Computed values

Compound  Space group  Case  Method  Remark  Result
intermetallic Ti4CoCu3  I4mm  -  EAM (force field)  -  Voigt–Reuss–Hill shear modulus 31.72 GPa; isotropic Young's modulus in the Voigt–Reuss–Hill (VRH) scheme 86.97 GPa; C11 196.5 GPa; C12 31.15 GPa; C13 105.3 GPa; C33 137.6 GPa
In2 S2 Se3  Cm  -  DFT-r2SCAN  -  Voigt–Reuss–Hill shear modulus 17.75 GPa; isotropic Young's modulus in the Voigt–Reuss–Hill (VRH) scheme 42.56 GPa; Poisson's ratio ν_H in the Hill approximation 0.199; polycrystalline P-wave velocity 3.153 km s⁻¹; transverse wave speed c_T in a polycrystalline solid 1.933 km s⁻¹
Ag1 F6 Sb1  Fm-3m  -  DFT-PBEsol  -  Voigt–Reuss–Hill shear modulus 7.04 GPa; isotropic Young's modulus in the Voigt–Reuss–Hill (VRH) scheme 19.73 GPa; C11 65.70 GPa; C12 16.96 GPa; C44 1.99 GPa
chromium titanium niobium nitride (CrTiNbN3)  I4mm  -  SevenNet-0 (machine-learned potential)  not the ground state  Voigt–Reuss–Hill shear modulus 86.17 GPa; isotropic Young's modulus in the Voigt–Reuss–Hill (VRH) scheme 234.7 GPa; C11 400.7 GPa; C12 290.3 GPa; C13 174.1 GPa; C33 470.4 GPa
indium copper vanadium sulfide (In2CuVS4)  Amm2  -  MACE-MPA-0 (machine-learned potential)  doubtful: it relaxed to a cell whose proportions differ from the given one's by over 8%  Voigt–Reuss–Hill shear modulus 6.85 GPa; isotropic Young's modulus in the Voigt–Reuss–Hill (VRH) scheme 19.61 GPa; Poisson's ratio ν_H in the Hill approximation 0.431; polycrystalline P-wave velocity 3.639 km s⁻¹; transverse wave speed c_T in a polycrystalline solid 1.268 km s⁻¹; Debye characteristic temperature from elastic data 150.9 K
SrRu2S6  P-31m  -  DFT-PBEsol  -  Voigt–Reuss–Hill shear modulus 51.15 GPa; isotropic Young's modulus in the Voigt–Reuss–Hill (VRH) scheme 131.1 GPa; C11 185.3 GPa; C12 101.9 GPa; C13 58.82 GPa; C33 126.4 GPa
As3 Ga4 P1  Amm2  -  DFT-PBEsol  -  Voigt–Reuss–Hill shear modulus 45.52 GPa; isotropic Young's modulus in the Voigt–Reuss–Hill (VRH) scheme 113.1 GPa; Poisson's ratio ν_H in the Hill approximation 0.243; H_V (empirical estimate) 6.873 GPa; polycrystalline P-wave velocity 5.153 km s⁻¹
I1 P1 Sr2  R-3m  on the lattice of Sr2AsI  DFT-r2SCAN  -  Voigt–Reuss–Hill shear modulus 18.05 GPa; isotropic Young's modulus in the Voigt–Reuss–Hill (VRH) scheme 44.07 GPa; C11 57.76 GPa; C12 13.68 GPa; C13 13.62 GPa